Simulation summary

r2SCAN meta-GGA gives a two-dimensional (2D) nanosheet of Al2TeS (remark: doubtful) a valence band maximum below the vacuum level of 5.21 eV.

GGA-PBEsol predicts that a neutral C vacancy in Mg3CTe (Pm-3m) (40-atom cell) has an average outward displacement of the defect's nearest neighbors of 0.061 Å and a largest host-atom relaxation distance of 0.061 Å.

r2SCAN meta-GGA predicts that a (11-20)-oriented film of dicalcium nitride (Ca2N) (about 9 Å thick) has a DOS within ~0.2 eV of E_F of 0.293 states/eV per atom.

r2SCAN meta-GGA gives a two-dimensional (2D) nanosheet of HfZrSeS3O2 (under -2% of biaxial strain in its plane) (remark: doubtful) an electron affinity (EA) of 4.11 eV.